Computed values

W contact on Ge (110) by r²SCAN → interface energy per unit area 1.94 J/m2
Ru2Si contact on Si (100), with interfacial As by r²SCAN → interface energy per unit area -0.0424 J/m2
TiSi2 contact on InP (110) by r²SCAN → interface energy per unit area 1.30 J/m2
PtGa2 contact on AlSb (001) by r²SCAN → interface energy per unit area 0.419 J/m2